zinc(II) oxide, F–vacancy pair moving on the O sublattice, path: the lowest for long-range travel within one plane, charge +1 by PBEsol (remark: not checked against measurements) => migration energy ΔEm 2.06 eV
Ta4N3 (space group I4/mmm), interstitial Mo (Mo_i) diffusion, an ordered alloy by HSE06 on r2SCAN geometries (remark: not checked against measurements; a lower path may be missing; a hybrid on so coarse a k-mesh is unreliable in a metal) => barrier to long-range 3D migration 2.62 eV
TiB2 (space group P6/mmm), Ti migration by the vacancy mechanism, self-diffusion by PBEsol on r2SCAN geometries (remark: not checked against measurements; activation energies built on it missed their lab check) => barrier to migration parallel to the (001) plane 6.20 eV, upper-bound activation energy for migration in three dimensions 8.74 eV
carbon (space group Fd-3m), interstitial Au (Au_i) diffusion, path: the lowest for long-range travel, charge -1 by HSE06 => migration energy ΔEm 7.67 eV
dimolybdenum nitride (space group I4_1/amd), interstitial Au (Au_i) diffusion by PBEsol on r2SCAN geometries (remark: not checked against measurements; the host's order may not be its lowest; the perfect host can distort, which makes this less sure; a lower, rearranged form of the interstitial may be missing; the whole cell distorts, so it may depend on the cell's size) => barrier to migration parallel to the (001) plane 2.16 eV, barrier to long-range 3D migration 2.23 eV, highest saddle-point energy along the Au diffusion path relative to bulk Au 7.83 eV
diffusion of the Si vacancy along the coincidence interface of tetragonal MoSi2(110) with Si-terminated 3C-SiC(111), matched at 4:9 surface cells, rotated by 0.1°, SiC strained by -2% and -2.3% by r2SCAN (remark: this method missed its lab check; an idealized interface) => migration barrier along [-111] 1.08 eV, migration barrier in the plane, perpendicular to [-111] 1.08 eV, minimum migration barrier over directions, relative to the bulk value 0.50 eV, migration barrier in the easiest direction minus the bulk's, plus the segregation energy -0.70 eV
WSi2 (space group I4/mmm), W migration by the vacancy mechanism, self-diffusion by RPBE on r2SCAN geometries (remark: not checked against measurements; a structure wasn't relaxed in its final electronic state; activation energies built on it missed their lab check) => barrier to migration parallel to the (001) plane 6.60 eV, upper-bound activation energy for migration in three dimensions 9.37 eV
aluminum nitride, Ge–vacancy pair moving on the Al sublattice, path: the lowest for long-range travel within one plane, charge -2 by PBEsol (remark: not checked against measurements) => migration energy ΔEm 2.24 eV
diffusion of the Co vacancy along the coincidence interface of Si-terminated CoSi2(111) with β-Si3N4(0001), matched at 4:1 surface cells, rotated by 0°, Si3N4 strained by -1.2% and -1.2% by PBEsol (remark: the same calculation in r2SCAN missed its lab check; an idealized interface) => migration barrier along [-101] 3.01 eV, migration barrier along [1-21] 3.01 eV, minimum migration barrier over directions, relative to the bulk value 0.45 eV, migration barrier in the easiest direction minus the bulk's, plus the segregation energy -0.29 eV
tungsten (space group Pm-3n), interstitial Ru (Ru_i) diffusion by optB86b-vdW on r2SCAN geometries (remark: not checked against measurements; activation energies built on it missed their lab check) => barrier to long-range 3D migration 0.58 eV
titanium monocarbide (space group Fm-3m), Si diffusing by the vacancy mechanism, on Ti's site, paired with a vacancy of Ti by r2SCAN (remark: not checked against measurements; an upper bound; a lower path may be missing; activation energies built on it missed their lab check) => barrier to long-range 3D migration 4.82 eV, peak energy of the highest impurity–vacancy exchange step, measured from the most strongly bound impurity–vacancy pair 3.67 eV
tantalum metal (space group Im-3m), interstitial Si (Si_i) diffusion by optB86b-vdW on r2SCAN geometries (remark: not checked against measurements; activation energies built on it missed their lab check) => barrier to long-range 3D migration 0.44 eV